First-principles data

According to r2SCAN+U, Fe2P2O7 [P-1] has a total magnetic moment per atom of 0.00 Bohr magnetons per atom.